compound	symmetry	system	method	result
Fe5Ni3	Cmmm, no. 65	-	GGA-PBEsol	K0 170 GPa
(110)-oriented SrNaAs surface	F-43m, no. 216	10.1 Å thin film	r²SCAN	valence band maximum below the vacuum level 3.64 eV